DFT results

* C$_4$H$_5$N$_3$O$_2$ (P1, triclinic), under an applied pressure of 1.5 GPa: vdW-DF-C09 calculated band gap 2.1 eV
* Mn$_6$CN$_2$ (P$\bar{3}$1m, trigonal), under an applied pressure of 10 GPa: optB88-vdW near-Fermi-level density of states (DOS, window half-width ≈ 0.2 eV) 0.967 states/eV per atom, spin polarization around the Fermi energy 14.91 %, largest single-site spin moment (m$_{max}$) 1.644 μB
* Zn$_3$STe$_2$ (Imm2, orthorhombic): DFT-PBEsol V/N 25 Å3/atom
* Os8Al (I4/mmm): optB88-vdW calculated band gap 0.0 eV
* Ba$_2$MgF$_6$ (I4/mmm, tetragonal), sheared by +1.5% between the [001] and [100] axes: DFT-PBEsol calculated direct gap E$_g$,dir 6.979 eV
* Sr2HgSn (Pm-3m): PET-OMAD-S (machine-learned potential) V/N 31 Å3/atom
* HfZr$_5$C$_6$ (C2/m, monoclinic): DFT (r2SCAN) ΔE$_f$ -1.1 eV atom⁻¹
* MgMnRu$_4$Ga$_2$ (Immm, orthorhombic): DFT-PBEsol V/N 13 Å3/atom
* C14H4I6N4 (P-1): r2SCAN+D3(BJ)-ATM+SOC ΔE$_f$ 0.1 eV atom⁻¹
* Cs$_3$RbO$_2$ (P$\bar{4}$m2, tetragonal): DFT (LDA) (remark: without LO-TO splitting) ω$_{max}$(Γ) 286 cm⁻¹
* GdF$_3$ (P6$_3$/mmc, hexagonal): DFT (r2SCAN) largest single-site spin moment (m$_{max}$) 6.756 μB
* Pb$_3$Hg$_2$S$_3$Te$_2$ (I$\bar{4}$m2, tetragonal): MS2 (remark: doubtful: it includes the strain energy of another functional's geometry) ΔE$_f$ -0.1 eV atom⁻¹
* C$_7$H$_{10}$Se$_5$ (P1, triclinic): r2SCAN+rVV10 V/N 13 Å3/atom
* RhPt$_5$ (Cmmm, orthorhombic): hybrid DFT (HSE06) Debye characteristic temperature from elastic data 165.9 K
* Ta$_2$W$_3$ (R$\bar{3}$m, rhombohedral), [0001] axis strained uniaxially by -3%: DFT-PBEsol V/N 16 Å3/atom
* LuSe$_2$ (Pmmn, orthorhombic), [100] axis strained uniaxially by -1.5%: DFT-PBEsol cell length a 3.902 Å, cell parameter along the b axis 3.996 Å, lattice constant c 8.097 Å, density 8.759 g/cm³, average nearest-neighbor distance 2.849 Å, shortest center-to-vertex distance in the Lu coordination polyhedron 2.882 Å